Simulation summary

When CoZnGeO4 (space group No. 91) is calculated with r2SCAN+U, the cell volume per atom is 10.4 Å3/atom. When HfCa2S4 (space group No. 55) is calculated with DFT (r2SCAN), the band gap pressure coefficient is -44.4 meV/GPa, the theoretical dE_g/d ln V is 2.80 eV, the theoretical aV (lowest direct gap) is 2.80 eV and the modulus of hydrostatic compression is 63.1 GPa. When Ca4Sb2S (space group I-42d) is calculated with r2SCAN+rVV10, the theoretical Eg (direct) is 1.47 eV and the theoretical fundamental gap including spin–orbit effects is 1.32 eV. We ran DFT (r2SCAN) on Sn2In3Ba2 (space group No. 12) and found that its absorption cross section per particle volume (C_abs/V) for a small sphere immersed in water, 400 to 700 nm is 13 μm²/μm³ and its absorption cross section per particle volume (C_abs/V) for a small sphere immersed in water, 700 to 1350 nm is 4.5 μm²/μm³. We ran r2SCAN+rVV10 on IrLa6P2Se3 (space group No. 12) and found that its absorption cross section per particle volume (C_abs/V) for a small sphere immersed in water, 400 to 700 nm is 8.3 μm²/μm³ and its absorption cross section per particle volume (C_abs/V) for a small sphere immersed in water, 700 to 1350 nm is 14 μm²/μm³. When C7H6NNaO3S2 (space group No. 19) is calculated with r2SCAN+rVV10, the average Bader volume of Na is 8.4 Å3, the average Bader volume of C is 10.9 Å3, the average Bader volume of O is 17.7 Å3, the average Bader volume of N is 16.3 Å3, the average Bader volume of H is 5.2 Å3 and the average Bader volume of S is 18.7 Å3. We ran DFT (r2SCAN) on NdMnSbO (space group P4/nmm) and found that its EFG Vzz (Mn) is 1.26 ×10²¹ V/m², its EFG asymmetry parameter η at the Mn site is 0.00, its magnitude of CQ(Mn) is 10.0 MHz, its highest NQR transition frequency for Mn is 3.01 MHz, its EFG Vzz (Sb) is -3.57 ×10²¹ V/m² and its EFG asymmetry parameter η at the Sb site is 0.00. When Ta3MnGa2C2 (space group P3m1) is calculated with DFT (r2SCAN), the average Bader charge of Ta is 1.35 e, the average Bader charge of Mn is 0.87 e, the average Bader charge of Ga is -0.58 e and the average Bader charge of C is -1.88 e.